* Mo1 P2 [P63/mmc, no. 194], Ta_Mo defect, on 1 of 8 sublattice sites: DFT (PBEsol) computed occupied-unoccupied gap 0.000 eV
* ordered HgS0.5Se0.5 [P3m1, no. 156]: HSE06 hybrid DFT computed occupied-unoccupied gap 0.000 eV
* chalcopyrite ZnSnSb2, Ag_Zn defect, dopant: Ag, 25%: r2SCAN meta-GGA computed occupied-unoccupied gap 0.000 eV
* In1 Sb3 Se3 Te3 [P1, no. 1], V_Te^× defect (next to 2 In and 1 Sb), 30-site supercell: PBE+D3(BJ) computed occupied-unoccupied gap 0.103 eV